{"compound": "VCo4Ni3Si4", "space_group": "Pm", "system": "Al substituting for Ni (site 2 of 3), 1-in-6 replacement", "method": "GGA-PBE", "remark": "doubtful: it includes the strain energy of another functional's geometry", "substitutional energy [eV]": 0.5}
{"compound": "TaSnSe4", "space_group": "P-3m1", "system": "Nb substituting for Ta, 1-in-4 replacement", "method": "rev-vdW-DF2", "substitutional energy [eV]": -0.1}